DFT results

crystal & space group & case & theory & result \\
\hline
Ga3AlSb4 & Amm2 & Te substituting for Sb (next to 4 Ga), 1 in 16 & r²SCAN & unit-cell edge length a 4.390 angstrom; unit-cell parameter b 8.725 angstrom; cell parameter along the c axis 12.26 angstrom; average distance from the dopant site to its 4 nearest neighbors 2.764 angstrom; change in cell volume per atom 1.119 % \\
Ag₂CdSnSe₄ & Pm & - & r²SCAN & unit-cell edge length a 7.068 angstrom; unit-cell parameter b 4.224 angstrom; cell parameter along the c axis 7.576 angstrom \\